Calculated properties

Calculations on trigonal CdNiS2 in P3m1 with DFT-PBE yield a bulk modulus B0 of 60 GPa.
Calculations on molybdenum with optB88-vdW yield a bulk modulus B0 of 262 GPa. When it is measured, the bulk modulus is 259.77 GPa (cubic, 298 K).
Calculations on trigonal CoIr2Al3 in P-3m1 with MACE-MPA-0 (machine-learned potential) yield a bulk modulus B0 of 227 GPa.
Calculations on monoclinic CoNiGeSi in P21/m with SevenNet-0 (machine-learned potential) yield a bulk modulus B0 of 144 GPa.
Calculations on monoclinic Sc2InAl2N5 in Cm with PET-OMAD-S+D3(BJ) (machine-learned potential) yield a bulk modulus B0 of 203 GPa.
With MACE-MPA-0 (machine-learned potential), we obtain for monoclinic Nb3As3I2Br in Cm a bulk modulus B0 of 29 GPa.
Calculations on tetragonal LaSi2TaO8 in I-4m2 with DFT-PBEsol yield a bulk modulus B0 of 195 GPa.
Calculations on hexagonal Sc2OSSe in P63mc with SevenNet-0 (machine-learned potential) yield a bulk modulus B0 of 90 GPa.
Calculations on Co2PtAl in I4/mmm with PET-OMat-S (machine-learned potential) yield a bulk modulus B0 of 166 GPa.
With PET-OMAD-S (machine-learned potential), we obtain for monoclinic In2GaAlP4 in Cm a bulk modulus B0 of 72 GPa.
With DFT-PBEsol, we obtain for cubic perovskite caesium cadmium bromide a bulk modulus B0 of 30 GPa.
Calculations on silicon with WC yield a bulk modulus B0 of 94 GPa. When it is measured, the bulk modulus is 97.9 GPa (298 K, adiabatic, Voigt-Reuss-Hill average).
Calculations on Cd2Ti3O8 in R-3m with MACE-MPA-0 (machine-learned potential) yield a bulk modulus B0 of 135 GPa.
Calculations on Ta3Nb in Fm-3m with MACE-MPA-0 (machine-learned potential) yield a bulk modulus B0 of 186 GPa.
Calculations on orthorhombic InAl3As2Sb2 in Pmm2 with PET-MAD-S 1.6 (machine-learned potential) yield a bulk modulus B0 of 56 GPa.
With DFT-PBE, we obtain for rocksalt tantalum monocarbide a bulk modulus B0 of 325 GPa. When it is measured, the bulk modulus is 330 GPa (298 K, isothermal).